We ran PBEsol on NaAgCl2 (P4/mmm) and found that its min. optical phonon freq. at Γ (imag. as negative) is 49.21 1/cm.
We ran SevenNet-l3i5 (machine-learned potential) on Bi$_2$O$_2$Te (I4/mmm) and found that its cell volume per atom is 20.8 Å³ per atom.